Computed values

isolated Ir atom dissolved interstitially in an amorphous Si-rich SiN:H dielectric (H atomic fraction 13%), charge state +1, EF at midgap, averaged over the lowest-energy site of each cell | r2SCAN+rVV10 on r2SCAN geometries (remark: not checked against measurements; the glass is a bond-switching model; the glass settled further in some cells) | solution energy (against bulk Ir): 0.88 eV | solution energy (against a free Ir atom): -6.69 eV
GaN (0001) terminated by OH on 75% of the top Ga sites and H2O on the other 25%, reaction O-H* + AlMe3 → O-AlMe2* + CH4 (first ligand exchange), 1.05 nm² slab cell | transition-state theory on r2SCAN+rVV10 (remark: this method missed its lab check on barriers; other bonds change too; the polar slab has an unscreened field) | log10 of the rate constant of crossing the barrier in s⁻¹ (from the adsorbed state, 100 °C): 9.2 | log10 of the rate constant of crossing the barrier in s⁻¹ (from the adsorbed state, 200 °C): 10.0 | log10 of the rate constant of crossing the barrier in s⁻¹ (from the adsorbed state, 300 °C): 10.5 | log10 of the rate constant of crossing the barrier in s⁻¹ (from the adsorbed state, 400 °C): 10.9
a-InGaO (In:Ga = 1:2), O atom (bonded to 4 In at 2.10 to 2.50 Å), pristine, quenched model 6 | LAK on r2SCAN geometries (remark: such values missed their lab check; a learned potential made the glass) | quadrupole coupling C_Q of ¹⁷O: 2.80 MHz
zincblende gallium monoarsenide in F-43m, Si–Ga defect pair (Si_As–Ga_As), charge 0, spin 1/2, about C1 symmetry, nucleus: As with 4 Ga at 2.45 to 2.47 Å, 4.01 Å from the atom with the most spin | HSE06 (remark: sensitive to the k-mesh; the isotropic part lacks core polarization; in a test radical the isotropic part was over 25% off the all-electron value) | principal ⁷⁵As hyperfine value (smallest in size): 1.82 MHz | principal ⁷⁵As hyperfine value (middle in size): 4.69 MHz | principal ⁷⁵As hyperfine value (largest in size): 79.8 MHz
reaction Al(N(CH3)2)3* + Ni(tmeda)Cl2* → Al(N(CH3)2)3Cl* + Ni(tmeda)Cl* on Al-terminated NiAl(100), tmeda: tetramethylethylenediamine | RPBE//rev-vdW-DF2 (remark: a much lower path may exist) | activation barrier from the separately adsorbed reactants: 2.12 eV
4H-carborundum, Mg–C defect pair (Mg_Si–C_Si), 4H polytype, charge -2, C1 symmetry, local vibrational mode: the 3rd highest of 4, mostly of atoms other than the defect's C, in a phonon gap | r²SCAN (remark: its lab check passed, but had no case like this) | harmonic wavenumber: 666 cm-1 | harmonic wavenumber (¹³C in place of ¹²C at the defect's C): 664 cm-1 | harmonic wavenumber (¹³C in place of ¹²C at a C 1.59 Å from the defect's C): 657 cm-1
clean Pd(111) surface, Hf atom (bonded to 3 N and 5 C) of intact adsorbed HfCp(NMe2)3, 0.95 nm⁻² coverage | PBEsol ΔSCF on r2SCAN+rVV10 geometries (remark: its lab check passed, but had no case like this; its calibration, in a metal, may not carry over; less sure for a transition metal in a compound) | core-level Hf 4f7/2 binding energy (from the Fermi level, calibrated to one measured line): 15.74 eV
Si0.5Ge0.5(100), with OH on each dimer's Si and H on its Ge, on alternate sides of the row, I atom (in H2ISi; bonded to Si; accepting an H bond from O) of reacted SiH2I2 (split into H2ISi (on Ge) and I (on Si)), coverage 0.82 per nm² | HSE06 ΔSCF on r2SCAN+rVV10 geometries (remark: its lab check passed, but had no case like this; one random arrangement of the alloy; other products may be lower) | core-level I 3d5/2 binding energy (from the vacuum level of the adsorbate-free surface, calibrated to one measured line): 624.74 eV
InGaZnO4 in the R3m structure with 11.1% Re occupancy of the In positions (dopant density 1.4×10²¹ cm⁻³), ordered uncharged dopants in a crystal with separate gallium and zinc layers, r2SCAN-optimized lattice of the undoped material, spin-orbit effects ignored | r²SCAN (remark: not checked against measurements) | share of the conduction band edge on Re: 2.3 % | spin splitting of the conduction band edge (minority minus majority): 0.008 eV
hydroxylated hexagonal La2O3(0001), with 10.0 OH per nm², band of the O-H stretch of OH bonded to three La (one mode per cell) at the reacting site after the step O-H* + HfCl4 → O-HfCl3* + HCl, 1.2 nm² cell | r2SCAN+rVV10 (remark: one of several forms of this termination; the product may have lower forms) | mean length of the stretching bonds: 0.964 Å | Cartesian force constant between the bond's two atoms (along the bond): 49.1 eV/Å²
a single Ru adatom on one layer of pseudomorphic Pd on Cu(100) | r2SCAN+rVV10 (remark: not checked against measurements; the search for paths was incomplete; a lower site may have been missed; the adatom is metastable, as it's lower once it enters or rearranges the surface; the adatom is partly embedded, or the surface buckles under it; probably depends on the cell's size; the added element's arrangement is assumed) | barrier for exchange with a surface atom: 0.442 eV
(101)-oriented TiO2/SiO2 superlattice in the rutile structure, m = 3 and n = 1 cation layers, stress σ = 0, SG P21/c, parent rutile basis | r2SCAN+rVV10 (remark: this method missed its lab check; undoped rutile TiO2 comes out much too soft) | soft-mode frequency along a: 114 cm-1 | soft-mode frequency along b: 66 cm-1 | soft-mode frequency along c: 82 cm-1 | soft-mode share of the ionic permittivity along a: 0.59 | soft-mode share of the ionic permittivity along b: 0.37 | soft-mode share of the ionic permittivity along c: 0.36
β-Si3N4(0001) with 6.0 Si-H and 6.0 NH per nm², etch step (*N)2(*NH)SiH + HF(g) + NH3(g) → (*N)(*NH)SiHF + *NH + NH3(g) (HF breaking the Si-N back bond (to *N), with NH3 as the proton's relay), periodic slab with a lateral area of 1.50 nm² | HSE06-D3(BJ)//r2SCAN+rVV10 with a ωB97M-V cluster correction (remark: r2SCAN+rVV10 missed its lab check on barriers; a better way to the gas may need less) | overall barrier (largest rise from any state to a later one, desorption included): 1.17 eV
surface reaction Al(CH3)2Cl* → Al(CH3)2* + Cl* on RhAl (110), Al/Rh-terminated, carrying 5.9 Cl per nm² beforehand, simulation cell of 1.01 nm² in the surface plane | r2SCAN+rVV10//rev-vdW-DF2 (remark: the same calculation in rev-vdW-DF2 missed its lab check on clean surfaces' barriers; only an estimate, as no saddle converged) | energy of the transition state relative to the gas-phase reactant: -0.38 eV | energy of the transition state less that on the clean surface, both relative to the gas: 1.45 eV
2×1-reconstructed Si(100) slab with both atoms of every dimer singly Cl-terminated, N atom (in C4H11N; bonded to 2 H and C, and to Si of the surface; donating 2 H bonds to Cl) of reacted tBuNH2 (bonded to the surface, from which Cl came loose), 0.85 nm⁻² coverage | r2SCAN ΔSCF on r2SCAN+rVV10 geometries (remark: other products may be lower) | core-level N 1s binding energy (from the vacuum level of the adsorbate-free surface, calibrated to one measured line): 405.98 eV
HF adsorbed on Ru/Si-terminated CsCl-type RuSi(110) precovered with 12.3 F per nm², 0.97 nm² cell | rev-vdW-DF2 (remark: the surface itself rearranges; the layer rearranges into a lower form than its reference; the layer has a lower arrangement that the search missed; may include a further rebuilding of the surface) | net Bader charge on the adsorbate: 0.02 e | work function change on adsorption: -0.24 eV | highest harmonic wavenumber of the adsorbate: 3576 cm-1
w-aluminium nitride, Ti–Ca defect pair (Ti_Al–Ca_Al), charge -1, spin 1/2, about Cs symmetry, nucleus: N with 2 Al at 1.84 Å, 1 Ti at 1.90 Å and 1 Ca at 2.26 Å, 1.9 Å from the atom with the most spin | HSE06 | principal ¹⁴N hyperfine value (smallest in size): -2.90 MHz | principal ¹⁴N hyperfine value (middle in size): -3.36 MHz | principal ¹⁴N hyperfine value (largest in size): -5.25 MHz | core-polarization part of the isotropic ¹⁴N hyperfine coupling: 0.94 MHz
gas-phase oxidative addition Rh(EtCp)(CO) + CH3CH2I → Rh(C2H5)(EtCp)I(CO) | PW6B95-D3(BJ)//ωB97X-D3(BJ) (remark: the same calculation in ωB97M-V missed its lab check on activation energies; backside and radical paths weren't searched) | activation enthalpy at 298 K (from separated reactants, singlet path): -23.7 kJ/mol
rutile titanium(IV) oxide in P42/mnm, Ir dopant on a Ti site, total magnetic moment 2 μB for q = +1 and 1 μB for q = 0 | HSE06 (remark: depends on the cell's size; such barriers missed their lab check, and real ones can be far lower) | classical capture barrier from the configuration-coordinate curves (electron capture at charge +1): 0.58 eV | Marcus capture barrier (electron capture at charge +1): 0.47 eV
sinoite (disilicon dinitride oxide), N–B defect pair (N_O–B_Si), q = +1, S = 1/2, approximately C1 symmetry | PBEsol on HSE06 geometries | net spin on all the B atoms: 0.00 electrons | net spin on all the N atoms: 0.93 electrons | net spin on all the O atoms: 0.02 electrons | net spin on all the Si atoms: 0.04 electrons
NH2/Ru(10-15) with 1.8 preadsorbed C6H5C2H5 per nm², 1.69 nm² cell, PhEt: ethylbenzene | rev-vdW-DF2 | shortest bond from adsorbate N to surface Ru: 2.09 Å | longest N-H bond length within the adsorbate: 1.03 Å
a-GaZnO (Ga:Zn = 1:1), O atom (bonded to 1 Ga and 3 Zn; 3.14 Å from the defect) at interstitial H (charge -1; as a hydroxyl; nearest metals Ga at 2.4 Å, Zn at 2.5 Å, Zn at 2.5 Å, Ga at 2.8 Å and Ga at 3.0 Å) | HSE06 on r2SCAN geometries (remark: such values missed their lab check; a learned potential made the glass; metals trap two of the electrons) | quadrupole coupling C_Q of ¹⁷O: 4.28 MHz
initially unpassivated TiN(100) with sulfur adsorbed to an areal density of 8.4 atoms/nm², lateral cell area of 0.71 nm² | RPBE//r2SCAN+rVV10 (remark: a rebuilt layer, which a real surface needn't reach; the slab may be too thin) | work function: 5.35 eV | change in work function from the unmodified surface: 2.72 eV
monolayer SnSiSSe adopting the SnS structure, with Si and S located above Sn and Se, with the polar displacement turned along the zigzag axis, on the polar form's lattice | r2SCAN+rVV10 (remark: not checked against measurements; the gap closes away from the polar form, so it's sensitive to the k-mesh) | energy relative to the polar form: 942.48 meV per 4-atom cell